According to r2SCAN+D3(BJ), Si on the As site in β-diarsenic tritelluride (1 of 14 replaced) has a calculated occupied-unoccupied gap of 0.000 eV.

According to DD-RSH-CAM, Ni on the Rh site in rhombohedral InRhF$_{6}$ (R$\bar{3}$) (1 of 4 replaced) has a calculated occupied-unoccupied gap of 4.571 eV and a highest spin moment of any atom of 2.570 Bohr magnetons.

At the N12 level, Sn on the P site (site 2 of 2) in trigonal Al$_{2}$NP (P3m1) (1 of 8 replaced) shows a calculated occupied-unoccupied gap of 0.000 eV.

According to LDA, Br on the Se site (site 3 of 8) in trigonal Hf$_{2}$ZrSnSe$_{8}$ (P3m1) (1 of 24 replaced) has a calculated occupied-unoccupied gap of 0.000 eV.

According to LDA, Ag on the Ge site in chalcopyrite zinc germanium diarsenide (1 of 8 replaced) has a calculated occupied-unoccupied gap of 0.000 eV.

At the PBEsol level, Sb on the Se site (site 2 of 3) in trigonal WMo$_{3}$Se$_{3}$Te$_{5}$ (P3m1) (1 of 9 replaced) shows a calculated occupied-unoccupied gap of 0.000 eV.

At the PBEsol level, a neutral Ru monovacancy in rhombohedral CrRuFeGe (R3m) (calculated in a cell of 32 atoms) (remark: doubtful: the moment doesn't fit the electron count, so bands are partly filled on this k-mesh) shows a calculated occupied-unoccupied gap of 0.000 eV.

According to LDA, Si on the Ga site (site 1 of 2) in tetragonal HgGa$_{2}$Po$_{4}$ (I$\bar{4}$) (1 of 10 replaced) has a calculated occupied-unoccupied gap of 0.000 eV.

According to LDA, Cd substituting for Zn (site 1 of 2) in Zn2In2S5 (R3m) (1 in 8) has a calculated occupied-unoccupied gap of 0.051 eV.

According to HSE06, a neutral In vacancy (site 2 of 7) in In7PAsSb5 (P1) (28-atom cell) has a calculated occupied-unoccupied gap of 0.000 eV.

At the PBEsol level, rhombohedral HgZn$_{2}$S$_{2}$Se (R3m) shows a calculated occupied-unoccupied gap of 0.045 eV.

At the HSE06 level, S on the P site (site 1 of 3) in monoclinic In$_{8}$P$_{3}$As$_{2}$Sb$_{3}$ (Cm) (1 of 9 replaced) shows a calculated occupied-unoccupied gap of 0.000 eV.

According to HSE06, a neutral Ag monovacancy in orthorhombic CaAgBi (Cmc2$_{1}$) (calculated in a cell of 24 atoms) has a calculated occupied-unoccupied gap of 0.000 eV.

At the DD-r2SCANH level, N on the O site (site 5 of 8) in monoclinic Mg$_{2}$Sc$_{3}$GaO$_{8}$ (Cm) (1 of 16 replaced) shows a calculated occupied-unoccupied gap of 3.877 eV, a total spin magnetic moment of the cell of 1 Bohr magnetons and a highest spin moment of any atom of 0.728 Bohr magnetons.

At the PBEsol level, P on the Se site (site 3 of 4) in monoclinic Cd$_{3}$HgSe$_{4}$ (Pm) (doped with 25% phosphorus) shows a calculated occupied-unoccupied gap of 0.000 eV and a calculated largest spacing between adjacent energy levels near the Fermi level of 0.339 eV.

At the PBEsol level, Ag on the Na site (site 1 of 2) in rhombohedral Na$_{2}$LiTlCl$_{6}$ (R3) (1 of 6 replaced) shows a calculated occupied-unoccupied gap of 1.321 eV.

At the DD-RSH-CAM level, Ag on the Ga site in rhombohedral lanthanum gallium oxide (R$\bar{3}$c) (1 of 8 replaced) shows a calculated occupied-unoccupied gap of 3.658 eV, a total spin magnetic moment of the cell of 2 Bohr magnetons and a highest spin moment of any atom of 0.912 Bohr magnetons.

At the B1WC level, Bi on the Fe site in tetragonal Cs$_{3}$FeBr$_{5}$ (I4/mcm) (1 of 4 replaced) shows a calculated occupied-unoccupied gap of 1.864 eV, a total spin magnetic moment of the cell of 13 Bohr magnetons and a highest spin moment of any atom of 3.541 Bohr magnetons.

At the r2SCAN+D3(BJ) level, Cl substituting for Se (site 1 of 4) in In3Ga3S2Se4 (P3m1) (1 in 12) shows a calculated occupied-unoccupied gap of 0.000 eV.

At the PBEsol level, Zn2Sn2NAs3 (C2) shows a calculated occupied-unoccupied gap of 0.000 eV.

At the HSE03 level, a neutral In antisite on the As site (site 3 of 5) in trigonal In$_{4}$Ga$_{4}$P$_{3}$As$_{5}$ (P3m1) (calculated in a cell of 48 atoms) (remark: doubtful: the moment doesn't fit the electron count, so bands are partly filled on this k-mesh) shows a calculated occupied-unoccupied gap of 0.000 eV, a total spin magnetic moment of the cell of 1 Bohr magnetons and a highest spin moment of any atom of 0.157 Bohr magnetons.

At the HSE06 level, W substituting for Hg in stannite Cu2HgSiTe4 (I-42m) (1 in 4) (remark: doubtful: the moment doesn't fit the electron count, so bands are partly filled on this k-mesh) shows a calculated occupied-unoccupied gap of 0.000 eV, a total spin magnetic moment of the cell of 2.25 Bohr magnetons and a highest spin moment of any atom of 1.634 Bohr magnetons.

According to LDA, monoclinic Mg$_{3}$Al$_{2}$Pb$_{10}$S$_{15}$ (Cm) (large pair separation) (remark: doubtful) has a calculated occupied-unoccupied gap of 0.198 eV.

According to HSE06, Cl on the P site in tetragonal tantalum monophosphide (TaP) (I4$_{1}$md) (1 of 18 replaced) has a calculated occupied-unoccupied gap of 0.000 eV.